Simulation summary

Ag$_2$Hf$_2$NbPO$_{10}$ in C2
functional: MACE-MPA-0 (machine-learned potential)
remark: doubtful: the cell and its end members may not have kept one structure
energy of mixing from AgHfPO5 and AgHfNbO5 in the C2/c structure: 11.76 meV/atom